Crystal	Symmetry	System	Method	Remark	Result	expt.
Sr2MoAlO6	Fm-3m	-	rev-vdW-DF2	-	DOS within ~0.4 eV of EF 0.361 states/eV per atom; spin polarization around the Fermi energy 52.41 %; maximum site-projected spin moment 0.772 μ_B	-
CoCu3Al6	P3m1	Si atom occupying an Al lattice site (site 6 of 6), sublattice concentration 1/18	WC	-	DOS within ~0.4 eV of EF 0.235 states/eV per atom	-
Cr9CoIr2	Immm	-	GGA-PBEsol	-	DOS within ~0.4 eV of EF 1.169 states/eV per atom; spin polarization around the Fermi energy -0.99 %; maximum site-projected spin moment 1.164 μ_B; mixing energy relative to Cr3Ir and Cr3Co in the Immm structure 1.076 meV atom⁻¹	-
Zr5GaSn2	C2/c	neutral vacancy on the Zr sublattice (15-fold site), 32 atoms/cell	r²SCAN	-	DOS within ~0.4 eV of EF 0.850 states/eV per atom	-
CoNiPtSi3	Pm	-	rSCAN	-	DOS within ~0.4 eV of EF 0.244 states/eV per atom	-
LaNiSiN	P4/nmm	C atom occupying a N lattice site, sublattice concentration 1/8	SCAN+rVV10	-	DOS within ~0.4 eV of EF 0.444 states/eV per atom	-
MnFeCo4Ni8	Cm	-	r²SCAN	-	DOS within ~0.4 eV of EF 0.975 states/eV per atom; spin polarization around the Fermi energy -68.32 %; maximum site-projected spin moment 3.365 μ_B; mixing energy relative to FeCo2Ni4 and MnCo2Ni4 in the R3m structure 0.078 meV atom⁻¹	-
In4Bi3SbS8	R-3m	-	GGA-PBEsol	-	DOS within ~0.4 eV of EF 0.161 states/eV per atom	-
paramelaconite (Cu4O3)	-	Ge atom occupying an O lattice site (site 2 of 2), 8.33% Ge doping	vdW-DF-cx	-	DOS within ~0.4 eV of EF 0.469 states/eV per atom; total spin magnetic moment of the cell 0.001 μ_B; maximum site-projected spin moment 0.000 μ_B	-
WCo3Ni4	I4/mmm	-	vdW-DF2	-	DOS within ~0.4 eV of EF 1.107 states/eV per atom; spin polarization around the Fermi energy -37.13 %; maximum site-projected spin moment 1.717 μ_B	-
HfZrSn	Pnma	-	HSE	-	DOS within ~0.4 eV of EF 0.617 states/eV per atom	-
Mg3Ag2Ga9	C2/m	Cu substituting for Ag, 1 in 4	HSE	-	DOS within ~0.4 eV of EF 0.245 states/eV per atom	-
BaIrP	P213	B substituting for P, 1 in 8	r²SCAN	-	DOS within ~0.4 eV of EF 0.421 states/eV per atom	-
TaAl	I41/amd	-	GGA-PBEsol	-	DOS within ~0.4 eV of EF 0.588 states/eV per atom	-
YIn2SnSe4	P2/m	Bi atom occupying a Sn lattice site, sublattice concentration 1/4	r²SCAN	-	DOS within ~0.4 eV of EF 0.220 states/eV per atom	-
rutile ruthenium dioxide	-	P atom occupying a Ru lattice site, sublattice concentration 1/8	r²SCAN-L	-	DOS within ~0.4 eV of EF 0.630 states/eV per atom	-
Ta2Co	I4/mcm	Pd atom occupying a Co lattice site, sublattice concentration 1/8	BEEF-vdW	doubtful: the average over energy may be far from the value at the Fermi level itself, and can even change the other way	DOS within ~0.4 eV of EF 0.931 states/eV per atom	-
ZrTiSiGe	Pm	-	BEEF-vdW	doubtful: the average over energy may be far from the value at the Fermi level itself, and can even change the other way	DOS within ~0.4 eV of EF 0.451 states/eV per atom	-
ScTe	P63/mmc	Bi substituting for Sc, 1 in 16	r²SCAN	-	DOS within ~0.4 eV of EF 0.682 states/eV per atom	-
Zr5P2Se4	C2/m	neutral P self-interstitial, 33 atoms/cell	HSE06+D3(BJ)	-	DOS within ~0.4 eV of EF 0.300 states/eV per atom	-
Chevrel phase CaMo6S8	-	Cl atom occupying a S lattice site (next to 1 Ca and 3 Mo), sublattice concentration 1/16	GGA-PBEsol	-	DOS within ~0.4 eV of EF 0.475 states/eV per atom	-
D019 WCo3	-	-	HSE	-	DOS within ~0.4 eV of EF 0.354 states/eV per atom; spin polarization around the Fermi energy 12.38 %; maximum site-projected spin moment 1.150 μ_B	-
NbPd5Al	P4/mmm	neutral Al self-interstitial, 28 atoms/cell	r²SCAN	-	DOS within ~0.4 eV of EF 0.582 states/eV per atom	-
W5Al6	Cmmm	-	r²SCAN	-	DOS within ~0.4 eV of EF 0.506 states/eV per atom	-
Ta2NbCN2	Cm	Hf substituting for Ta (site 2 of 4), 1 in 12	HSE	-	DOS within ~0.4 eV of EF 0.327 states/eV per atom	-
ZrSc7Pt4Zn2	R-3m	far configuration	r²SCAN+rVV10	-	DOS within ~0.4 eV of EF 0.650 states/eV per atom	-
Ge6SiC	R3m	neutral vacancy on the Si sublattice, 32 atoms/cell	LAK	-	DOS within ~0.4 eV of EF 0.111 states/eV per atom	-
Pt7Cu5	P4mm	-	HSE	-	DOS within ~0.4 eV of EF 0.611 states/eV per atom	-
Ti3GaN	R-3m	-	vdW-DF-cx	-	DOS within ~0.4 eV of EF 1.043 states/eV per atom	-
Yb4Os7Ge6	Im-3m	La atom occupying an Yb lattice site, sublattice concentration 1/8	r²SCAN+SOC	-	DOS within ~0.4 eV of EF 1.925 states/eV per atom	-
cobalt distannide	I4/mcm	Ti atom occupying a Co lattice site, sublattice concentration 1/8	DFT-LDA	-	DOS within ~0.4 eV of EF 0.647 states/eV per atom	-
triiron silicide	Fm-3m	-	OFR2	-	DOS within ~0.4 eV of EF 0.827 states/eV per atom; spin polarization around the Fermi energy -4.63 %; maximum site-projected spin moment 2.543 μ_B	ordered moment 2.3 μB (D03, for Fe, B site, approximate, neutron diffraction)